{"compound": "ZrHfCN", "space_group": "No. 6", "system": "uniaxial [010] strain of +2%", "method": "DFT-PBEsol", "calculated band gap [eV]": 0.0}
{"compound": "Al2ZnLiBe2", "space_group": "No. 6", "method": "DFT-PBE", "density of states within about 0.4 eV of the Fermi level [states/eV per atom]": 0.216}
{"compound": "cubic rubidium lead trichloride", "method": "GLLB-SC", "electron effective mass [electron masses]": 0.31}
{"compound": "Bi2SbTe3", "space_group": "No. 164", "system": "under biaxial strain of -0.8% in the (0001) plane", "method": "DFT-r2SCAN", "strain normal to the (0001) plane [%]": 1.629}
{"compound": "NbScSr2O6", "space_group": "No. 87", "system": "uniaxial [100] strain of -1.5%", "method": "DFT-PBEsol", "volume [Å³ per atom]": 13}
{"compound": "ZrTi2Nb2N5", "space_group": "R3m", "method": "DFT-PBE", "lattice constant a [Å]": 3.096, "lattice constant c [Å]": 38.20, "density [g/cm³]": 6.956, "mean distance to the nearest neighbour [Å]": 2.181, "shortest distance from Ti to its first shell of neighbours [Å]": 2.140, "longest distance from Ti to its first shell of neighbours [Å]": 2.162}
{"compound": "Mg2CdO3", "space_group": "Immm", "system": "+1.5% biaxial strain in the (001) plane", "method": "DFT-PBEsol", "volume [Å³ per atom]": 11}
{"compound": "In3CuAs2Se2", "space_group": "No. 115", "system": "uniaxial [110] strain of +3%", "method": "PBE+D3(BJ)", "energy relative to the unstrained cell [meV/atom]": 2.851, "uniaxial stress, positive in tension [GPa]": 1.230}
{"compound": "NaCl-type indium(III) phosphide", "method": "DFT-r2SCAN", "remark": "doubtful: it includes the strain energy of another functional's geometry", "energy relative to the zinc blende structure [meV/atom]": 275.9}
{"compound": "TiSiC2", "space_group": "P63mc", "system": "on the lattice of TaSiC2", "method": "DFT-PBEsol", "mean distance to the nearest neighbour [Å]": 1.957, "mean distance from the Ti site to its 4 nearest neighbours [Å]": 2.050}
{"compound": "PtMnSb", "space_group": "No. 216", "method": "DFT-r2SCAN", "magnetic moment [μB per atom]": 1.4, "experiment": "saturation moment per atom 1.33 μB (C1_b half-Heusler)"}
{"compound": "CdCuSe2", "space_group": "No. 160", "method": "DFT (LDA)", "density of states within about 0.2 eV of the Fermi level [states/eV per atom]": 0.575, "mean Fermi velocity [10⁵ m/s]": 4.053}
{"compound": "GaIn2AlN2As2", "space_group": "No. 3", "system": "uniaxial [010] strain of +1.6%", "method": "DFT-PBE", "calculated band gap [eV]": 0.0}
{"compound": "InAsS2", "space_group": "No. 187", "system": "using the InSbS2 cell parameters", "method": "DFT-PBEsol", "mean distance to the nearest neighbour [Å]": 2.673, "mean distance from the As site to its 6 nearest neighbours [Å]": 2.625}
{"compound": "TiSTe", "system": "sheet, in-plane ε_xx = ε_yy = +1%", "method": "PBE+SOC", "work function [eV]": 5.0}
{"compound": "Ga4P3N", "space_group": "No. 8", "system": "+2.4% (010) biaxial strain, out-of-plane dimension fixed", "method": "GFN1-xTB (tight binding)", "energy relative to the unstrained cell [meV/atom]": 11.85, "mean in-plane stress, positive in tension [GPa]": 3.706}
{"compound": "ordered W0.75Mo0.25Se2", "space_group": "No. 44", "system": "+1% (001) biaxial strain, out-of-plane dimension fixed", "method": "DFT (LDA)", "hole mass (harmonic mean over directions) [m_e]": 0.847}
{"compound": "Sn2Cu3Ag3", "space_group": "No. 6", "method": "DFT-PBEsol", "lattice constant a [Å]": 5.075, "lattice constant b [Å]": 4.521, "lattice constant c [Å]": 5.609, "density [g/cm³]": 9.700, "mean distance to the nearest neighbour [Å]": 2.736, "β of the conventional cell [°]": 91.07}
{"compound": "TiW", "space_group": "P21/m", "system": "+0.5% biaxial strain in the (001) plane", "method": "DFT-r2SCAN", "remark": "without LO-TO splitting", "highest zone-center phonon [cm⁻¹]": 267}
{"compound": "Ga7YP8", "space_group": "P3m1", "method": "GFN1-xTB (tight binding)", "lowest optical phonon at the zone centre (negative if imaginary) [cm⁻¹]": -43.23}
{"compound": "K3Sb (potassium antimonide)", "space_group": "No. 194", "system": "at 3 GPa", "method": "DFT-r2SCAN", "calculated band gap [eV]": 1.1, "experiment": "K3Sb (hexagonal, Na3As type, P63/mmc): band gap 1.1 eV (n-type)"}
{"compound": "YSc2AlN4", "space_group": "I-4m2", "method": "DFT-r2SCAN", "hole mass (harmonic mean over directions) [m_e]": 0.371}
{"compound": "ZB gallium(III) arsenide", "system": "uniaxial [110] strain of +4.5%", "method": "DFT-PBE", "energy relative to the unstrained cell [meV/atom]": 13.58, "uniaxial stress, positive in tension [GPa]": 4.051}
{"compound": "Sn2AsI", "space_group": "No. 166", "system": "at 1.5 GPa", "method": "DFT (LDA)", "lattice constant a [Å]": 4.190, "lattice constant c [Å]": 21.98, "density [g/cm³]": 6.550, "mean distance to the nearest neighbour [Å]": 2.940, "shortest distance from Sn to its first shell of neighbours [Å]": 2.832, "longest distance from Sn to its first shell of neighbours [Å]": 2.832}